1. O vacancy with 2 La occupying the place of 2 neighboring Hf in the interfacial region of amorphous HfO2 on amorphous In2O3, 1.0 Å into the amorphous HfO2 from interface 1: hybrid DFT (HSE06) (remark: one site in one model; shallow levels aren't counted) q(EF = E_VBM), a-In2O3 2 e, stable defect charge for the Fermi level at the bottom of the conduction band of amorphous In2O3 0.00 e